Q: What does r²SCAN give for an O atom (bonded to 1 Ga and 2 Zn; 3.42 Å from the defect) at interstitial H (charge -1; as a hydroxyl; nearest metals Ga at 2.2 Å, Zn at 2.4 Å, Ga at 2.4 Å, In at 2.9 Å and Ga at 3.0 Å) in amorphous InGaZnO₄ (remark: not checked against measurements; a learned potential made the glass; metals trap two of the electrons, and in HSE06 such forms are almost never as stable as charge +1; includes a lasting rearrangement of the glass; without the cell's charged background, about 0.2 eV higher per unit of positive charge; with the core hole its sign may differ)?
A: The initial-state O 1s core-level binding energy shift relative to the O average in the defect-free film is -0.34 eV and the initial-state chemical shift of the O 1s XPS binding energy from the same atom's defect-free value is -0.13 eV.

Task: estimate the PBEsol on HSE06 geometries result for Al on Si's site next to interstitial H in α-quartz SiO2 in P3221 (charge -1, spin 1/2, about C1 symmetry) (remark: this charge is never the stable one).
Answer: total spin population on the Al atoms 0.00 electrons, total spin population on the H atoms 0.79 electrons, total spin population on the O atoms 0.20 electrons and total spin population on the Si atoms 0.01 electrons